Simulation summary

When the gas-phase dissociative electron attachment e⁻ + Ir(Me-amd)(C2H4)2 → Ir(Me-amd)(C2H4)⁻ + C2H4 (Me-amd: N,N'-dimethylacetamidinato) is calculated with r²SCAN-D4//ωB97X-D3(BJ) (remark: not checked against measurements), the thermochemical threshold energy at 0 K is 1.31 eV.
When H atom elimination from NbH5 upon gas-phase electron capture to leave the NbH4⁻ anion is calculated with CCSD(T)//ωB97X-D3(BJ) (remark: not checked against measurements), the thermochemical threshold energy at 0 K is 0.66 eV.